First-principles data

PBEsol predicts that Ti2WMoCo8 (P3m1) (+3.6% shear strain between [0001] and [1-100]) has a density of states within about 0.4 eV of the Fermi level of 1.429 states/eV per atom, a spin polarisation near the Fermi level of -11.60 %, a largest spin moment on one atom of 0.765 μB, an energy relative to the unstrained cell of 4.193 meV/atom and a shear stress of 3.103 GPa. r2SCAN+rVV10 predicts that TaCoTe5 (Cmcm) has a density of states within about 0.4 eV of the Fermi level of 0.479 states/eV per atom. PBEsol gives Ti2Ni3Co3Nb4 (#6) a density of states within about 0.4 eV of the Fermi level of 1.251 states/eV per atom. HSE06 gives MoTaTi2C3 (#2) ((010) in-plane biaxial strain of -1%) a density of states within about 0.4 eV of the Fermi level of 0.320 states/eV per atom, an energy relative to the unstrained cell of 3.648 meV/atom and a mean in-plane stress, positive in tension of -5.053 GPa. r2SCAN predicts that TaNiCo8Nb2 (#156) has a density of states within about 0.4 eV of the Fermi level of 1.114 states/eV per atom, a spin polarisation near the Fermi level of -30.56 % and a largest spin moment on one atom of 1.565 μB. MS1 predicts that TaGeNi12Ga2 (#139) has a density of states within about 0.4 eV of the Fermi level of 0.705 states/eV per atom. r2SCAN+SOC gives Ga7N3As4 (R3m) a density of states within about 0.4 eV of the Fermi level of 0.056 states/eV per atom. HSE06 predicts that Sn5Ga2Ti4Ge (#8) has a density of states within about 0.4 eV of the Fermi level of 0.306 states/eV per atom. LDA predicts that Sn3Ta2Te10 (#164) has a density of states within about 0.4 eV of the Fermi level of 0.598 states/eV per atom. PBEsol gives ZrNbAg12Sb2 (I4/mmm) a density of states within about 0.4 eV of the Fermi level of 0.674 states/eV per atom, a shear modulus (Hill average) of 21.46 GPa, a Young's modulus (Hill average) of 60.39 GPa, an elastic constant C11 of 118.7 GPa, an elastic constant C12 of 102.6 GPa and an elastic constant C13 of 100.2 GPa. r2SCAN-L gives Al3Ga3N5P (#25) (-1.5% strain along [010], no Poisson relaxation) (remark: doubtful: the average over energy may be far from the value at the Fermi level itself, and can even change the other way) a density of states within about 0.4 eV of the Fermi level of 0.032 states/eV per atom. r2SCAN predicts that Ni2Ti5Si2Ge2 (#156) has a density of states within about 0.4 eV of the Fermi level of 0.874 states/eV per atom. PBEsol predicts that RhIr2Se8 (#2) has a density of states within about 0.4 eV of the Fermi level of 0.357 states/eV per atom. r2SCAN gives Pb2Ta (#70) (uniaxial strain ∥ [010]: +3%) a density of states within about 0.4 eV of the Fermi level of 0.525 states/eV per atom, an energy relative to the unstrained cell of 7.796 meV/atom and a uniaxial stress, positive in tension of 3.167 GPa. PBEsol gives Ni2CaO3 (#71) a density of states within about 0.4 eV of the Fermi level of 0.455 states/eV per atom, a spin polarisation near the Fermi level of -4.10 % and a largest spin moment on one atom of 1.407 μB. r2SCAN gives Pb2RuCaO6 (#146) (R3-type order, 71% pairs of dissimilar atoms) a density of states within about 0.4 eV of the Fermi level of 0.205 states/eV per atom, a spin polarisation near the Fermi level of 44.08 %, a largest spin moment on one atom of 1.510 μB and an energy relative to the R-3 order with 57% unlike pairs of 61.28 meV/atom.